{"compound": "Nb4C3As", "space_group": "P63/mmc", "method": "DFT-r2SCAN", "Nb 4d orbital occupancy per atom": 4.0, "C 2p orbital occupancy per atom": 3.2, "normalized first moment of the occupied C 2p projected density of states about E_F [eV]": -4.57, "As 4s orbital occupancy per atom": 1.5, "normalized first moment of the occupied As 4s projected density of states about E_F [eV]": -12.01, "As 4p orbital occupancy per atom": 3.5}
{"compound": "hexagonal Li₃Ca₂YbPb₃", "space_group": "P6̄m2, #187", "method": "DFT-r2SCAN", "Pb 6p orbital occupancy per atom": 3.7, "normalized first moment of the occupied Pb 6p projected density of states about E_F [eV]": -1.28}